With HSE, we obtain for hexagonal O3PdSr (P63/mmc) a V/N of 13.5 Å3/atom. With PBEsol+D3, we obtain for rhombohedral AsHSr (R3m) (biaxially strained by +0.75% in the (0001) plane) a V/N of 21.1 Å3/atom. With r²SCAN, we obtain for MgZrPt4Ga2 (Amm2) a V/N of 16.5 Å3/atom. With SevenNet-0 (machine-learned potential), we obtain for TaRhCoZn (I-4m2) a V/N of 14.1 Å3/atom. Calculations on rhombohedral Rh3Y2Zr2 (R-3m) with PET-OMat-S (machine-learned potential) yield a V/N of 21.4 Å3/atom. Calculations on monoclinic BaS4Ti (C2/c) (biaxially strained by +1% in the (100) plane) with MACE-MPA-0 (machine-learned potential) yield a V/N of 28.1 Å3/atom. With r²SCAN, we obtain for monoclinic Cu2Ga2S5Zn (Cm) (biaxially strained by +2.4% in the (010) plane) a V/N of 19.4 Å3/atom. Calculations on monoclinic SSeW (C2/m) (C2/m configuration, 55% heteroatomic pairs) with rev-vdW-DF2 yield a V/N of 19.3 Å3/atom.